Computed values

Formula & Symmetry & Case & Functional & Result \\
\hline
Ca$_{2}$MgTl$_{4}$Al$_{2}$ & No. 2 & ordered P$\bar{1}$ structure with 67% unlike-atom pairs & PET-OMAD-S (machine-learned potential) & shear modulus (Hill average) 15.98 GPa; Young's modulus (Hill average) 42.31 GPa; highest zone-centre vibration of the computed cell 241.1 cm⁻¹; energy relative to the C2/m order 19.22 meV/atom; Poisson's ratio (Hill average) 0.324; longitudinal speed of sound in a polycrystal 2.892 km/s \\
Sc2Ni3MnGe4 & P-4m2 & - & MACE-MPA-0 (machine-learned potential) & shear modulus (Hill average) 36.84 GPa; Young's modulus (Hill average) 99.95 GPa; elastic constant C11 134.2 GPa; elastic constant C12 99.13 GPa; elastic constant C13 101.1 GPa; elastic constant C33 188.5 GPa \\